Calculated properties

HSEsol+SOC predicts that Sr2Ga2Bi (Cmmm) (+3% biaxial strain in the (001) plane, other dimensions held) has a calculated energy band gap of 0.00 eV.
GFN1-xTB (tight binding) predicts that titanium disulphide (C2/m) has a calculated energy band gap of 0.72 eV. Experimentally, TiS2 (CdI2 type, P-3m1) has a band gap of 0.3 eV (single crystal).
PBEsol predicts that Li2Ba7Pb2P12O40 (P-1) has a calculated energy band gap of 4.69 eV.
r²SCAN gives La2Zn3Cd5 (C2) a density of 7.374 g cm⁻³, an average nearest-neighbor distance of 2.807 Å, a unit-cell parameter a of 11.02 Å, a lattice parameter b of 6.726 Å, a unit cell dimension c of 6.297 Å and a conventional-cell β of 90.98 deg.
MACE-MPA-0 (machine-learned potential) predicts that TlLaIn2Cl6 (R3) (remark: without LO-TO splitting) has a highest Γ-point phonon frequency of 227 cm-1.
LDA predicts that Ir7Ni (Fm-3m) has a cell volume per atom of 13.5 Å3/atom.
PBEsol gives FeCo3Pt (P21/m) (under 8 GPa) an electronic DOS in a window of about ±0.2 eV centered on the Fermi energy of 0.967 states/eV per atom, a spin polarization P close to the Fermi level of -49.23 % and a largest single-site spin moment (m_max) of 2.574 μB.
HSE06+BSE predicts that KHCl2 (P21/m) has a ground-state direct-exciton binding energy of 1.645 eV, a lowest bright exciton energy of 5.115 eV and a n(589 nm) with excitonic effects of 1.710.
r²SCAN predicts that Rb2BaPtO4 (I-4m2) has a cell volume per atom of 18.6 Å3/atom.
LDA predicts that B4P2BiSb (P3m1) has an electronic DOS in a window of about ±0.2 eV centered on the Fermi energy of 0.093 states/eV per atom.
MACE-MPA-0 (machine-learned potential) gives LiZrPdTl (P-43m) a lowest q = 0 optical phonon frequency ν_opt (minus sign if imaginary) of 39.20 cm-1.
PBEsol gives La2NiO4 (I4/mmm) (+3% [001] uniaxial strain) (remark: not the ground state) a net magnetic moment μ of 0.05 μB per atom.
r²SCAN predicts that MnFe4Pd4Ni (P4mm) has an electronic DOS in a window of about ±0.2 eV centered on the Fermi energy of 0.580 states/eV per atom, a spin polarization P close to the Fermi level of -54.30 % and a largest single-site spin moment (m_max) of 3.782 μB.
PBEsol gives CsRbNiI5 (Imm2) a cell volume per atom of 41.4 Å3/atom.
LDA gives SrAg2Si2 (I4/mmm) ((001) biaxial strain, ε = -1%) an electronic DOS in a window of about ±0.2 eV centered on the Fermi energy of 0.290 states/eV per atom.
PBEsol predicts that Ir3RhCo6 (P3m1) has a calculated energy band gap of 0.00 eV.